DFT results

- AlGaIn3Sb5 [P1], P1 configuration, 47% heteroatomic pairs: DFT-HSE06 (remark: doubtful: it includes the strain energy of another functional's geometry) total energy with respect to the Cm configuration with 37% unlike-atom pairs -2.254 meV atom⁻¹